Computed values

We ran DFT-PBEsol on intermetallic MoNi (space group Pmma, #51) (+6.75% shear strain between [001] and [100]) (remark: without LO-TO splitting) and found that its highest zone-center phonon frequency is 279 cm-1. When Nb₂PtS₄Se₂ (space group P3m1, #156) is calculated with rVV10, the lowest optical phonon at the zone centre (negative if imaginary) is 23.46 cm⁻¹. We ran DFT-HSE06 on Cs₃Au₂I (cesium gold iodide) (space group Immm, #71) and found that its formation energy is -0.8 eV/atom. We ran HSE12 on Cs₂AlH₅ (cesium aluminum hydride) (space group P4/mmm, #123) (remark: without LO-TO splitting) and found that its highest zone-center phonon frequency is 1526 cm-1. When Al2NP (space group P3m1) (+1% biaxial strain in the (0001) plane) is calculated with DFT-PBEsol, the energy relative to the unstrained cell is 1.831 meV/atom and the mean in-plane stress, positive in tension is 1.979 GPa. We ran DFT-r2SCAN on CsGaS2 (space group C2) and found that its density is 3.147 g/cm³, its mean distance to the nearest neighbour is 2.599 Å, its lattice constant a is 12.70 Å, its lattice constant b is 7.407 Å, its lattice constant c is 5.995 Å and its β of the conventional cell is 93.43 °. When AlB₂BaGaO₇ (space group R3, #146) (-1.2% uniaxial strain along [11-20]) is calculated with DFT-PBEsol, the energy relative to the unstrained cell is 0.747 meV/atom and the uniaxial stress, positive in tension is -1.345 GPa. We ran PET-OMAD-S (machine-learned potential) on defect chalcopyrite Ga₂Se₄Zn and found that its mean lattice thermal conductivity at 300 K is 6.379 W/(m K), its lattice thermal conductivity across the c axis at 300 K is 5.923 W/(m K), its lattice thermal conductivity along the c axis at 300 K is 7.290 W/(m K) and its mean lattice thermal conductivity at 300 K with a single isotope of each element is 6.555 W/(m K). We ran DFT-HSE06 on TaNb6Pd (space group I4/mmm) and found that its bulk modulus is 191 GPa. We ran DFT-PBEsol on LaPdSi (lanthanum palladium silicide) (space group P6̄m2, #187) and found that its elastic Debye temperature is 220.7 K. We ran DFT-HSE06 on Cl₂F₂KRb (space group Cmcm, #63) and found that its density is 2.648 g/cm³, its mean distance to the nearest neighbour is 2.404 Å, its lattice constant a is 5.544 Å, its lattice constant b is 19.02 Å, its lattice constant c is 5.553 Å and its mean distance from Rb to its 5 nearest neighbours is 2.793 Å. We ran SevenNet-l3i5+D3(BJ) (machine-learned potential) on Rb₂KNbO₄ (rubidium potassium niobium oxide) (space group I4̄2m, #121) and found that its elastic constant C44 is 8.50 GPa, its Poisson's ratio (Hill average) is 0.381, its longitudinal speed of sound in a polycrystal is 3.793 km/s, its transverse speed of sound in a polycrystal is 1.664 km/s and its elastic Debye temperature is 195.4 K. We ran MACE-MPA-0 (machine-learned potential) on Ba₂LaZrO₆ (barium lanthanum zirconium oxide) (space group C2/m, #12) (-2.4% uniaxial strain along [010]) and found that its lowest optical phonon at the zone centre (negative if imaginary) is 48.41 cm⁻¹. When Mn₂CuMoO₆ (manganese copper molybdenum oxide) (space group R3, #146) is calculated with DFT-r2SCAN (remark: doubtful), the volume is 11 Å³/atom. When CdClIO₂PbSr (space group Cm, #8) is calculated with MS-B86bl, the mean electron effective mass is 1.01 m_e. We ran DFT-r2SCAN on SrYNO (space group P4/mmm) and found that its volume is 16 Å³/atom.